VRuSi [P-62m]
functional: r2SCAN+rVV10
density of states within about 0.2 eV of the Fermi level: 0.807 states/eV per atom
spin polarisation near the Fermi level: 34.79 %
largest spin moment on one atom: 1.095 μB

HgSnS₂ [P4mm]
functional: PBEsol
remark: doubtful
density of states within about 0.2 eV of the Fermi level: 0.203 states/eV per atom

Rh3Si2 [P-3m1], +3% biaxial strain in the (10-10) plane, other dimensions held
functional: PBE
density of states within about 0.2 eV of the Fermi level: 0.271 states/eV per atom

GeSe₂ [P-3m1]
functional: LDA
density of states within about 0.2 eV of the Fermi level: 0.344 states/eV per atom
mean Fermi velocity: 3.392 10⁵ m/s

RuFeCSe, freestanding sheet, at the lattice parameters of RuFeCTe
functional: PBEsol
density of states within about 0.2 eV of the Fermi level: 0.882 states/eV per atom
spin polarisation near the Fermi level: -45.45 %
largest spin moment on one atom: 1.384 μB

C54 TiGe₂
functional: PBEsol
density of states within about 0.2 eV of the Fermi level: 0.357 states/eV per atom

CuGe₂SnO₅ [P3m1], +1.5% (0001) biaxial strain
functional: rev-vdW-DF2
density of states within about 0.2 eV of the Fermi level: 0.267 states/eV per atom
spin polarisation near the Fermi level: -35.56 %
largest spin moment on one atom: 0.141 μB
energy relative to the unstrained cell: 4.704 meV/atom
mean in-plane stress, positive in tension: 3.410 GPa

SrLuAl4Ge4 [P2/m], +2.4% biaxial strain in the (001) plane
functional: PBE
density of states within about 0.2 eV of the Fermi level: 0.250 states/eV per atom
mean in-plane stress, positive in tension: 2.562 GPa

Fe₄Pt [I4/mmm]
functional: PBEsol
remark: doubtful
density of states within about 0.2 eV of the Fermi level: 1.064 states/eV per atom
spin polarisation near the Fermi level: -47.09 %

PbCdH₄ [P4/mmm], P = 4 GPa
functional: LDA
density of states within about 0.2 eV of the Fermi level: 0.147 states/eV per atom

TaGe [F-43m]
functional: TPSS
density of states within about 0.2 eV of the Fermi level: 0.789 states/eV per atom
mean Fermi velocity: 3.955 10⁵ m/s

Fe₆GeSi [P4/mmm], +1% (001) biaxial strain
functional: PBEsol
density of states within about 0.2 eV of the Fermi level: 0.812 states/eV per atom
spin polarisation near the Fermi level: -61.09 %
largest spin moment on one atom: 2.175 μB
energy relative to the unstrained cell: 0.782 meV/atom
mean in-plane stress, positive in tension: 1.040 GPa